Simulation summary

formula & symmetry & system & method & remark & result \\
\hline
rhombohedral MgSrS$_2$O$_8$ & R$\bar{3}$, No. 148 & - & r2SCAN & - & volume 11.7 Å³ per atom \\
monoclinic C$_5$H$_5$FBrN & P2$_1$/m, No. 11 & at 6 GPa & r2SCAN+D4 & - & hole mass (harmonic mean over directions) 1.683 m_e \\
cubic Sc$_2$GeSe$_4$ & Fd$\bar{3}$m, No. 227 & - & HSE06 & - & calculated smallest direct gap 1.426 eV; hole mass (harmonic mean over directions) 0.398 m_e \\
rhombohedral Al$_7$As$_3$Bi$_4$ & R3m, No. 160 & - & LDA & - & calculated band gap 0.00 eV \\
tetragonal Ga$_2$CuPd & P4/mmm, No. 123 & - & SevenNet-l3i5 (machine-learned potential) & without LO-TO splitting & highest zone-center phonon 194 cm⁻¹ \\
rhombohedral Al$_3$Ga$_4$PAs$_6$ & R3m, No. 160 & - & r2SCAN-L & - & electron effective mass 0.09 electron masses \\
Heusler SnCo$_2$Mn & - & - & PBEsol & - & orbital moment of the most magnetic element 0.019 μB \\
ZrV2Te4 & Cm & - & HSE06 & - & calculated smallest direct gap 0.388 eV; largest spin moment on one atom 2.551 μB \\
cubic Al$_4$ZnMgO$_8$ & F$\bar{4}$3m, No. 216 & at 8 GPa & HSE06+BSE & - & refractive index at 589 nm with excitons 1.781 \\
U2RhCd8 & P4/mmm & - & r2SCAN & - & density of states within about 0.4 eV of the Fermi level 0.930 states/eV per atom \\
SrBa2Te3 & P-3m1 & on the lattice of SrPb2Te3 & optB88-vdW & - & electron effective mass 0.32 electron masses \\
tetragonal AlGa$_6$Mg & P4/mmm, No. 123 & at 10 GPa & r2SCAN+rVV10 & - & calculated band gap 0.00 eV \\
Ti4Ru6Bi2SbAs & Cm & - & PBEsol & doubtful: the gap is so narrow that the bands may be inverted & electron effective mass 0.66 electron masses \\
triclinic C$_{30}$H$_{32}$N$_2$O$_2$ & P$\bar{1}$, No. 2 & at 1 GPa & r2SCAN+D3(BJ) & doubtful: two programs disagree under rVV10 & lattice constant b 7.960 Å; change in volume -6.453 % \\
tetragonal Hf$_8$Si & I4/mmm, No. 139 & - & HSE06 & - & calculated band gap 0.00 eV \\
tetragonal ordered W$_{0.5}$Mo$_{0.5}$O$_3$ & P4/mmm, No. 123 & at 5 GPa & r2SCAN & - & change in volume -1.956 % \\
Hf3Si & Pmmn & - & MACE-MPA-0 (machine-learned potential) & - & volume 19.1 Å³ per atom \\
GeBiSbTe₄ & - & two-dimensional crystal, +3.6% in-plane biaxial strain & PBEsol & doubtful & electron affinity 5.35 eV \\
tetragonal Co$_4$Ag & I4/m, No. 87 & +3% biaxial strain in the (001) plane, other dimensions held & r2SCAN & - & magnetic moment 1.49 μB per atom \\
orthorhombic Sc$_4$SiPS$_2$ & Fmmm, No. 69 & - & r2SCAN & doubtful: it includes the strain energy of another functional's geometry & energy relative to the I-4m2 order 14.04 meV/atom \\
Hf2Pt2Se7Te & P3m1 & - & r2SCAN+rVV10 & doubtful: it includes the strain energy of another functional's geometry & formation energy -0.98 eV per atom \\
aluminum monoselenide & - & ultrathin sheet, -1% biaxial strain in its plane & PBEsol & - & electron affinity 3.97 eV \\
tetragonal Al$_2$CaTe$_4$ & I422, No. 97 & - & AM05 & - & electron effective mass 0.29 electron masses \\
cubic NiCdRbCsF$_6$ & F$\bar{4}$3m, No. 216 & spins alternating (001) planes & r2SCAN & - & density 5.348 g/cm³; mean distance to the nearest neighbour 2.251 Å \\